DFT results

rhombohedral Ir3VHf2 (R-3m), (12-32) slab / r2SCAN / surface formation energy: 2.6 J m⁻²
orthorhombic W3Ti (Immm), (011) slab / r2SCAN / surface formation energy: 3.3 J m⁻²
orthorhombic Lu2BaTe4 (Pnma), (111) slab / r2SCAN / surface formation energy: 0.6 J m⁻²
tetragonal Ir2ThGe2 (P4/nmm), (101) slab / r2SCAN / surface formation energy: 1.5 J m⁻²
defect chalcopyrite mercury gallium telluride (I-4), (102) slab / r2SCAN / surface formation energy: 0.3 J m⁻²
HfTi5N5 (C2/m), (010) surface / r2SCAN / surface formation energy: 1.6 J m⁻²
tetragonal SnBa4Sb (I4mm), (110) slab / r2SCAN / surface formation energy: 0.3 J m⁻²
monoclinic Ga2Sr3As4 (C2/c), (001) slab / r2SCAN+rVV10 / surface formation energy: 0.7 J m⁻²
tetragonal InZn2AgSe4 (I-42m), (110) slab / r2SCAN / surface formation energy: 0.4 J m⁻²
ScTi2Al5 (I4/mmm), (101) surface / r2SCAN / surface formation energy: 1.7 J m⁻²
rhombohedral PdCa4O6 (R-3c), (12-32) slab / r2SCAN+rVV10 / surface formation energy: 1.5 J m⁻²
tetragonal Ga2Ir2Y (P4/nmm), (112) slab / r2SCAN / surface formation energy: 1.5 J m⁻²
Mn2Fe5Al (R-3m), (10-10) surface / r2SCAN / surface formation energy: 2.1 J m⁻²
hexagonal AuRbTe (P63/mmc), (11-22) slab / r2SCAN+rVV10 / surface formation energy: 0.4 J m⁻²
orthorhombic Fe4Sr4O11 (Cmmm), (021) slab / r2SCAN / surface formation energy: 1.2 J m⁻²
HgIn2Te2 (P21/m), (013) surface / r2SCAN+rVV10 (remark: perhaps lowered by a distortion) / surface formation energy: 0.4 J m⁻²